With LAK with a full core hole on r2SCAN geometries, we obtain for an O atom (neighbours Zn at 2.00 Å (which has 4 O), In at 2.11 Å (5 O), In at 2.19 Å (6 O), In at 2.41 Å (5 O); 3.24 Å from the defect) at an O vacancy (charge 0; the missing O was bonded to 3 In; nearest metals In at 1.7 Å, In at 1.8 Å, In at 2.1 Å, In at 3.5 Å and In at 3.8 Å) in amorphous In-Zn oxide (In:Zn = 5:1) (1 eV broadening, energy scale calibrated to ZnO's measured peak) (remark: such values missed their lab check; a learned potential made the glass; it may ionize in a larger cell) an onset of the O K-edge absorption (where the cross-section reaches 0.25 Mb) of 531.28 eV, a centroid of the O K-edge absorption (over 528 to 548 eV) of 538.33 eV, a peak energy of the O K-edge absorption (1st of 4 peaks) of 533.3 eV, a peak energy of the O K-edge absorption (2nd of 4 peaks) of 537.1 eV, a peak energy of the O K-edge absorption (3rd of 4 peaks) of 539.0 eV and a peak energy of the O K-edge absorption (4th of 4 peaks) of 544.9 eV.
Calculations on Rh_Al in ordered Ga₀.₇₅Al₀.₂₅P [P4̄3m, No. 215] (chemically ordered alloy) with HSE06 (remark: less sure for a partly filled d or f shell; a charge may not be stable) yield a transition level above valence band (-1/-2) of 2.03 eV and a transition level below conduction band (-1/-2) of 0.26 eV.
With HSE06 on r2SCAN geometries, we obtain for an O atom (neighbours Zn at 1.94 Å (which has 4 O), Ga at 2.01 Å (5 O), Zn at 2.12 Å (4 O), In at 2.33 Å (6 O); 3.14 Å from the defect) at an O vacancy (charge +2; the missing O was bonded to 2 Ga and 2 Zn; nearest metals Ga at 1.9 Å, Zn at 2.4 Å, Ga at 2.4 Å, Zn at 2.5 Å and Zn at 3.6 Å) in amorphous indium gallium zinc oxide with an atomic ratio of In:Ga:Zn = 2:1:3 (remark: such values missed their lab check; a learned potential made the glass; includes a lasting rearrangement of the glass) a quadrupole coupling C_Q of ¹⁷O of -3.58 MHz and a field-gradient asymmetry η of 0.62.
Calculations on Ti_3/β-Si₃N₄(101̄0), NH₂ density 4.5 nm⁻², NH density 4.5 nm⁻² (unreacted adsorbed state) with rev-vdW-DF2 (remark: the same calculation in r2SCAN+rVV10 missed its lab check; may include a change of the surface itself; rests on an intact structure that is metastable against reacting with the surface; the flat form isn't level) yield an energy of the heaped or upright form less the flat-lying form of 0.89 eV.